formula, space group, case, functional, remark, result
an isolated pair of neutral Zr and I atoms, -, "lowest electronic state found, classical scattering by the repulsive part of the potential, by centre-of-mass energy", scalar-relativistic LDA, not checked against measurements, momentum-transfer cross section at 100 eV 5.69 Å²; momentum-transfer cross section at 300 eV 3.52 Å²; momentum-transfer cross section at 1000 eV 1.90 Å²; momentum-transfer cross section at 3000 eV 1.02 Å²
perovskite SrTiO3 with 1 Ba for Sr in 4 formula units, -, "(001) film at -1% biaxial strain, space group P4mm, pseudocubic axes a ≤ b", DFT (PBEsol), "the same calculation in r2SCAN+rVV10 missed its lab check; for one orientation of the dopants; the cell is polar, so this may be a frozen ferroelectric's response; its symmetry isn't settled; r2SCAN+rVV10 missed a lab check of how strain shifts anatase's soft mode; omits the quantum motion that keeps real SrTiO3 non-polar", wavenumber of the soft transverse optical phonon polarised along a 45 1/cm; frequency of the b-polarised soft phonon 45 1/cm; ω_soft (E ∥ c) 123 1/cm; proportion of the ionic dielectric response along a arising from the soft phonon 0.17; soft-mode share of the b-axis lattice permittivity 0.17; soft-mode fraction of the ionic dielectric constant along c 0.14
the gas-phase dissociative electron attachment e⁻ + SnCl3(acac) → SnCl2(acac)⁻ + Cl, -, acac: acetylacetonato, ωB97M-V//ωB97X-D3(BJ), not checked against measurements, thermochemical threshold Eth(0 K) 0.09 eV
hydrogenated amorphous SiC with 42 atomic percent hydrogen (simulated as Si₄₀C₄₄H₆₀), -, "one He atom, at one cell's bottleneck, in a ring of 14 Si and 14 C atoms, centred 1.23 Å from the nearest atom of the undisturbed glass, closest contact He to H 1.78 Å, at the transition state", r2SCAN+rVV10, the glass is a bond-switching model, "rigid-host harmonic ω_max of the guest 440 1/cm; guest harm. vib. freq. (2nd highest, glass fixed) 410 1/cm"
alpha-quartz SiO₂, #154, "O-Ge pair (Oᵢ–Ge_Si), charge +2, C1 symmetry, atom: the defect's O, with 1 O as neighbours", DFT (r2SCAN), -, largest eigenvalue of the on-site force-constant matrix (all other atoms held fixed) 66.2 eV/Å²; self-force constant along the middle principal axis with the rest of the lattice frozen 2.63 eV/Å²; minimum principal value of the onsite force-constant tensor Φii (all other atoms clamped) 0.67 eV/Å²
*MoCl₅ + *SiCl₃ → *MoCl₄ + *SiCl₄ on Si-terminated Mo₃Si(110), -, -, harmonic transition-state theory on RPBE//rev-vdW-DF2, a lower minimum than the products' lies just after the saddle, "lg(k_rev/s⁻¹) at 300 °C, site-normalised, unit coverages 7.3"
the gas-phase ion-pair formation e⁻ + Co(CO) → Co⁻ + CO⁺ + e⁻, -, -, B2GP-PLYP-D3(BJ)//ωB97X-D3(BJ), not checked against measurements, thermochemical threshold Eth(0 K) 14.16 eV
BN, F-43m, "C on N's site, charge -1, atom: B with 1 C at 1.55 Å and 3 N at 1.59 Å, 1.6 Å from the defect", HSE06 ΔSCF on r2SCAN geometries, "such values missed their lab check, which had only other elements", binding-energy shift of the B 1s photoemission peak from its position in the defect-free material -2.03 eV
TiSi₂, #70, "chemical (antisite) disorder, long-range order parameter 0.89, where 1 is ordered and 0 random, atoms at rest, averaged over directions", r2SCAN + Kubo-Greenwood on PBEsol geometries, not checked against measurements, residual resistivity ρ0 97.7 μΩ cm
anatase TiO2 with 2 In for Ti and 1 W for Ti in 8 formula units, -, "lowest arrangement found, stress-free, space group P1, the ideal anatase cell's axes a ≤ b", DFT (PBEsol), the same calculation in PBEsol on the r2SCAN+rVV10 structure missed its lab check, aa component of the electronic dielectric tensor 5.82; b-axis optical permittivity 5.65; optical permittivity ε∞ along c 5.48
"rs-MgO (16-f.u. supercell, 1 Mg replaced with Be)", -, "(001) film at -2% biaxial strain, space group Cm, pseudocubic axes a ≤ b, single domain at 0 K and fixed strain", r2SCAN+rVV10 with PBEsol's Born charges and ε∞, "not checked against measurements; r2SCAN+rVV10 misses the rise in permittivity seen in real (Be,Mg)O films", cross-plane relative permittivity εr from the D–E chord between ±1 MV/cm 11.9; change in out-of-plane polarization from 0 to 1 MV/cm 0.96 μC cm⁻²; dielectric energy storage density under a field of 1 MV/cm perpendicular to the film 0.48 J/cm³
beta-Si₃N₄, #176, "Sb-for-N substitution, charge 0, on the N site with 3 Si at 1.73 to 1.74 Å, atom: Sb with 4 Si at 2.34 to 2.91 Å and 4 N at 2.83 to 2.88 Å, part of the defect", DFT (r2SCAN), leaves out electrons in basins with no nucleus, Sb Bader charge q (ground state) -0.43 e
cyclo[CH(O)CH₂CH₂CHCHCH]* → cyclo[CCH(O)CH₂CH₂CHCH]* + H* on Ru(101̄1), -, -, optB88-vdW//rev-vdW-DF2, not checked against measurements, "surface reaction energy ΔE, each adsorbate in its own cell -0.18 eV"
CH(ads) on C-precovered Ir(111) with an C areal density of 3.9 × 10^14 cm⁻², -, 1.03 nm² cell, RPBE//rev-vdW-DF2, the same calculation in rev-vdW-DF2 missed its lab check on clean surfaces; the search may have missed a lower arrangement of the layer, formation energy relative to CH₄(g) and H₂(g) 1.28 eV; weakening of adsorption relative to the clean surface (positive if weaker) 0.46 eV
SiI₂OC(CH₃)(CHC(CH₃)(O))* → SiIOC(CH₃)(CHC(CH₃)(O))* + I* on the Si-terminated PtSi(011) surface (b < a < c), -, -, harmonic transition-state theory on r2SCAN+rVV10//rev-vdW-DF2, the same calculation in rev-vdW-DF2 missed its lab check on barriers, "log10 k_fwd (s⁻¹) at 200 °C 10.6; log10 k_fwd (s⁻¹) at 300 °C 11.0; log10 k_fwd (s⁻¹) at 400 °C 11.3; lg(k_rev/s⁻¹) at 300 °C, site-normalised, unit coverages 6.2"
bare CoSi₂(111) slab whose topmost trilayer is Si–Co–Si, -, "C atom (bonded to O and Mo; one of 5 alike) of intact adsorbed Mo(CO)6, coverage 0.91 per nm²", RPBE ΔSCF on r2SCAN+rVV10 geometries, "not checked against measurements; at best metastable, as a reacted form is lower", "chemical shift ΔEb of the C 1s photoelectron line after adding the work function of the surface without adsorbates, taking C attached to O and Mo in gas-phase Mo hexacarbonyl as zero -2.03 eV"